Formula & Space group & Case & Method & Remark & Result \\
\hline
NbTaP$_{2}$O$_{10}$ & Amm2, orthorhombic & - & r2SCAN+D3(BJ) & - & hole effective mass m$_{h}$* harmonically averaged over directions 1.483 m0 \\
ZrNbN2 & P-6 & - & GGA-PBEsol & without LO-TO splitting & top zone-centre optical mode 684 cm^-1 \\
AlAgGeS$_{4}$ & I$\bar{4}$, tetragonal & - & GGA-PBEsol & - & θ$_{D}$^el 288.9 K \\
CuMoBa$_{2}$N & P4/mmm, tetragonal & - & r²SCAN & doubtful: the result may have an error that comes from the set-up or the analysis & max. atomic spin moment m$_{s}$ 1.091 μB \\
IrTi$_{5}$ & Cmmm, orthorhombic & - & SevenNet-l3i5 (machine-learned potential) & without LO-TO splitting & top zone-centre optical mode 203 cm^-1 \\
Ru$_{2}$Mg$_{2}$P & P4/mbm, tetragonal & - & PBEsol+DMFT & - & largest long-lived d-shell local moment in the paramagnetic state 0.064 μB; highest instantaneous on-site magnetic moment of the d electrons 1.374 μB; quasiparticle mass renormalization 1.142 \\
SrNiSiGe2 & Fmm2 & - & MACE-MPA-0 (machine-learned potential) & - & V/N 18.9 A^3/atom \\
InGaYLa & F$\bar{4}$3m, cubic & - & HSE & without LO-TO splitting & top zone-centre optical mode 134 cm^-1 \\
YCa$_{2}$S$_{3}$ & P$\bar{3}$m1, trigonal & uniaxial strain ∥ [0001]: +1.5% & HSE & - & softest optical mode frequency at q = 0 (negative if unstable) 116.9 cm^-1 \\
K$_{4}$H$_{4}$TeS$_{3}$ & P1, triclinic & - & GGA-PBEsol & doubtful & ε$_{∞}$ (isotropic average) 4.089; orientationally averaged refractive index in the long-wavelength limit 2.022 \\
Cd$_{3}$SbBr$_{3}$ & Pm, monoclinic & - & evGW@r2SCAN & - & computed energy gap 1.56 eV \\
CoLaAs & I4$_{1}$md, tetragonal & keeping the LaRhAs lattice & SCAN+rVV10 & - & mean density of states in a window of roughly ±0.2 eV centred on E$_{F}$ 0.069 states/eV per atom; degree of spin polarisation around E$_{F}$ 18.84 %; max. atomic spin moment m$_{s}$ 1.529 μB \\
Pt3TeSSe4 & P3m1 & -1% biaxial strain in the (0001) plane & HSE06+D3(BJ) & doubtful: it relaxed to a cell whose proportions differ from the given one's by over 8% & computed energy gap 0.00 eV \\
ordered PdAl$_{0.75}$Ga$_{0.25}$ & Im$\bar{3}$m, cubic & - & DFT-LDA & doubtful: it includes the strain energy of another functional's geometry & alloy formation enthalpy from the Pm$\bar{3}$m parent compounds PdAl and PdGa 2.665 meV per atom \\
Zn$_{4}$Mg$_{2}$SrBaGe$_{4}$ & C2/m, monoclinic & - & r²SCAN & - & average bond length from Sr to its 14 closest atoms 3.530 Å; average bond length from Ba to its 14 closest atoms 3.531 Å \\
CdSr$_{4}$ & Pm$\bar{3}$m, cubic & - & vdW-DF2 & - & mean density of states in a window of roughly ±0.2 eV centred on E$_{F}$ 1.547 states/eV per atom \\
cubic NiAs$_{2}$ & - & - & r²SCAN & - & formation energy from the elements -0.27 eV atom⁻¹ \\
FeRuZrSc & F$\bar{4}$3m, cubic & biaxial ε$_{∥}$ = -1.5%, (001) plane & HSE & - & V/N 15.7 A^3/atom \\
Li2MgTiSe4 & I-4 & - & r²SCAN & - & softest optical mode frequency at q = 0 (negative if unstable) 67.27 cm^-1 \\
NbLu$_{2}$KO$_{6}$ & C2/m, monoclinic & - & GGA-PBEsol & - & low-frequency dielectric constant 17.7 \\
MoTi$_{5}$N$_{6}$ & P$\bar{6}$2m, hexagonal & - & PET-OMat-S (machine-learned potential) & - & G$_{VRH}$ 205.0 GPa; VRH Young's modulus 493.9 GPa; elastic modulus C$_{11}$ 533.8 GPa; elastic modulus C$_{12}$ 111.5 GPa; elastic modulus C$_{13}$ 128.9 GPa; elastic modulus C$_{33}$ 729.3 GPa \\
NbRu3Si4 & R3 & - & TM & - & mean density of states in a window of roughly ±0.2 eV centred on E$_{F}$ 0.537 states/eV per atom \\
AuHg2AlS4 & I-42m & - & HSE & - & density ρ 6.699 g/cm³; average distance from each atom to its closest neighbor 2.376 Å; cell length a 5.762 Å; c 11.25 Å; mean bond length between the Au site and its 4 nearest neighbours 2.540 Å \\
Y3CuSi2Al3 & P-62m & - & GGA-PBEsol & - & softest optical mode frequency at q = 0 (negative if unstable) 125.2 cm^-1; phonon-limited basal-plane resistivity at 300 K 31.88 μΩ·cm; ρ$_{c}$ (phonon-limited, 300 K) 50.99 μΩ·cm; λ$_{e}$-ph 0.397; electron mean free path (EMFP) at 300 K 5.939 nm \\